First-principles data

Within PBE0-D3(BJ)//ωB97X-D3(BJ), the gas-phase dissociative ionization e⁻ + ZrClI → ZrI + Cl⁺ + 2 e⁻ (remark: not checked against measurements; a ground state's spin is unsure) is found to have a 0 K thermochemical threshold energy of 18.20 eV. the gas-phase dissociative electron attachment e⁻ + GeH2(OH)2 → GeH(OH)2⁻ + H was studied in CCSD(T)//ωB97X-D3(BJ) (remark: not checked against measurements), where its 0 K thermochemical threshold energy equals 1.63 eV. the gas-phase dissociative electron attachment e⁻ + HfCl3(NMe2) → HfCl3 + NMe2⁻ was studied in B2GP-PLYP-D3(BJ)//ωB97X-D3(BJ) (remark: not checked against measurements), where its 0 K thermochemical threshold energy equals 3.87 eV. Within r2SCAN-D4//ωB97X-D3(BJ), the electron-induced heterolytic cleavage TiFCl3 → TiCl3⁺ + F⁻ in the gas phase (remark: not checked against measurements) is found to have a 0 K thermochemical threshold energy of 11.15 eV. Within B2GP-PLYP-D3(BJ)//ωB97X-D3(BJ), the reaction RuOF4(g) + e⁻ → RuF4(g) + O⁻(g) (remark: not checked against measurements) is found to have a 0 K thermochemical threshold energy of 2.57 eV. Within PBE0-D3(BJ)//ωB97X-D3(BJ), the gas-phase dissociative electron attachment e⁻ + GeMe3(NHMe) → GeMe3⁻ + NHMe (remark: not checked against measurements) is found to have a 0 K thermochemical threshold energy of 2.24 eV. the gas-phase dissociative ionization e⁻ + NiCl2(thf) → NiCl2⁺ + THF + 2 e⁻ (thf: tetrahydrofuran) was studied in B2GP-PLYP-D3(BJ)//ωB97X-D3(BJ) (remark: not checked against measurements; a ground state's spin is unsure), where its 0 K thermochemical threshold energy equals 12.59 eV. the gas-phase dissociative electron attachment e⁻ + VO(OiPr)2 → VO(OiPr) + OiPr⁻ was studied in r2SCAN-D4//ωB97X-D3(BJ) (remark: not checked against measurements), where its 0 K thermochemical threshold energy equals 3.05 eV. Within ωB97M-V//ωB97X-D3(BJ), the dissociative (e,2e) reaction of gas-phase FeI leading to I⁺ and atomic Fe (remark: not checked against measurements; includes a large, rough spin-orbit shift; a ground state's spin is unsure) is found to have a 0 K thermochemical threshold energy of 12.26 eV. Within B2GP-PLYP-D3(BJ)//ωB97X-D3(BJ), the gas-phase ion-pair formation e⁻ + SnH2(NH2) → SnH(NH2)⁺ + H⁻ + e⁻ (remark: not checked against measurements) is found to have a 0 K thermochemical threshold energy of 9.35 eV. Within B2GP-PLYP-D3(BJ)//ωB97X-D3(BJ), dissociative electron attachment to gas-phase Al(CF3)Cl2 producing AlCl2⁻ and CF3 (remark: not checked against measurements) is found to have a 0 K thermochemical threshold energy of 0.94 eV. Within PBE0-D3(BJ)//ωB97X-D3(BJ), the gas-phase dissociative ionization e⁻ + Al(MeCp)Me → Al(MeCp) + CH3⁺ + 2 e⁻ (remark: not checked against measurements) is found to have a 0 K thermochemical threshold energy of 11.12 eV. Within r2SCAN-D4//ωB97X-D3(BJ), the appearance of O⁺ from gaseous RuOCl under electron impact (co-products: RuCl + 2 e⁻) (remark: not checked against measurements; a ground state's spin is unsure) is found to have a 0 K thermochemical threshold energy of 18.89 eV. Within CCSD(T)//ωB97X-D3(BJ), the electron-induced heterolytic cleavage AlCl2Br → AlClBr⁺ + Cl⁻ in the gas phase (remark: not checked against measurements) is found to have a 0 K thermochemical threshold energy of 9.09 eV. Within CCSD(T)//ωB97X-D3(BJ), the gas-phase dissociative electron attachment e⁻ + Ru(CO)(CNMe) → Ru(CO)⁻ + CNMe (CNMe: methyl isocyanide) (remark: not checked against measurements; some of this molecule's thresholds have a large triples correction; a ground state's spin is unsure; spin-contaminated) is found to have a 0 K thermochemical threshold energy of 0.65 eV. Within CCSD(T)//ωB97X-D3(BJ), the gas-phase dissociative ionization e⁻ + LuOCl → LuCl⁺ + O + 2 e⁻ (remark: not checked against measurements) is found to have a 0 K thermochemical threshold energy of 12.57 eV.